First-principles data

crystal; symmetry; theory; result
YNi₂SbO₆; R3, No. 146; r2SCAN+U; "mean Bader basin volume (Y) 12.3 Å³; mean Bader basin volume (Ni) 9.2 Å³; mean Bader basin volume (Sb) 9.2 Å³; mean Bader basin volume (O) 12.6 Å³"
Bi₂ZrF₁₁; Ibam, No. 72; r2SCAN meta-GGA; "mean Bader basin volume (Bi) 15.5 Å³; mean Bader basin volume (Zr) 9.5 Å³; mean Bader basin volume (F) 14.7 Å³"
magnesium nitride; P6₃/mmc, No. 194; r2SCAN meta-GGA; "mean Bader basin volume (Mg) 5.4 Å³; mean Bader basin volume (N) 23.2 Å³"
Na3PoS2; Ibam; r2SCAN+rVV10; "mean Bader basin volume (Na) 9.8 Å³; mean Bader basin volume (Po) 40.9 Å³; mean Bader basin volume (S) 39.2 Å³"